{"compound": "intermediate in the aqueous cleavage of the In-O bond of In(OH)2(H2O)-OGa(OH)2(H2O) (a cluster model of an oxide of In, Ga, Zn or Sn, such as IGZO or ITO) by HF with H3O⁺", "system": "3 further explicit waters, etchant at 1 mol/L, its parts already together, a path on which the metal first binds the new group; at this point: with the bond whole and a new group other than water on the metal", "method": "B3LYP-D4/C-PCM", "length of the In–O bond to the leaving group [Å]": 2.156, "In–F distance to the incoming group [Å]": 2.043, "angle between the newly formed bond and the leaving-group bond [deg]": 173}
{"compound": "the second intermediate in the aqueous cleavage of the In-O bond of In(OH)2(H2O)-OZn(OH)(H2O)2 (a cluster model of an oxide of In, Ga, Zn or Sn, such as IGZO or ITO) by HF with H3O⁺", "system": "3 further explicit waters, etchant at 1 mol/L, its parts already together, a path on which the metal first binds the new group; at this point: with the bond whole and a new group other than water on the metal", "method": "B3LYP-D4/C-PCM", "length of the In–O bond to the leaving group [Å]": 2.334, "In–F distance to the incoming group [Å]": 2.055, "angle between the newly formed bond and the leaving-group bond [deg]": 167}
{"compound": "gaseous InOI⁺", "system": "doublet, rearranged, cation of: iodooxoindium", "method": "ωB97X-D3(BJ)", "In–O distance [Å]": 2.301, "In–I distance [Å]": 4.141, "∠I–In–O [deg]": 2}
{"compound": "transition state in the aqueous cleavage of the In-O bond of InF2(H2O)-OIn(OH)2(H2O) (a cluster model of In2O3) by acid hydrolysis with H3O⁺", "system": "3 further explicit waters, etchant at 1 mol/L, hydrolysis; at this point: In-O breaks", "method": "B3LYP-D4/C-PCM", "length of the In–O bond to the leaving group [Å]": 3.078, "magnitude of the imaginary frequency ν‡ [cm-1]": 89}
{"compound": "gaseous In(O)Me", "system": "name: methyloxoindium", "method": "ωB97X-D3(BJ)", "In–O distance [Å]": 1.820, "In–C distance [Å]": 2.091, "∠C–In–O [deg]": 180}
{"compound": "second transition state in the aqueous cleavage of the In-O bond of In(OH)2(H2O)-OGa(OH)2(H2O) (a cluster model of an oxide of In, Ga, Zn or Sn, such as IGZO or ITO) by H3PO4", "system": "3 further explicit waters, etchant at 1 mol/L, a path on which the metal first binds the new group; at this point: 2 H transfers", "method": "B3LYP-D4/C-PCM", "length of the In–O bond to the leaving group [Å]": 2.169, "magnitude of the imaginary frequency ν‡ [cm-1]": 741}
{"compound": "gaseous InOBr", "system": "name: bromooxoindium", "method": "ωB97X-D3(BJ)", "In–O distance [Å]": 1.822, "In–Br distance [Å]": 2.383, "∠Br–In–O [deg]": 180}
{"compound": "gaseous In(O2CH)", "system": "name: (formato)indium", "method": "ωB97X-D3(BJ)", "distance from central In to ligand O [Å]": 2.345, "O–In–O angle [deg]": 56}